How well do first-principles methods describe AgNbO3 (P4/mbm)?

Lattice constant a: lab: 5.582 Å (tetragonal P4/mbm, 733 K) | calculated: DFT-r2SCAN 5.534 Å; DFT-PBEsol 5.495 Å
Lattice constant c: lab: 3.959 Å (tetragonal P4/mbm, 733 K) | calculated: DFT-PBEsol 3.949 Å; DFT-r2SCAN 3.966 Å